{"formula": "WF6 on substrate-free monolayer h-BN", "case": "adsorbed without dissociation, 0.74/nm²", "xc": "r2SCAN+rVV10", "shortest nonbonded W···B distance between adsorbate W and surface B [Å]": 4.00, "largest Δr(W–F) upon adsorption [Å]": 0.001}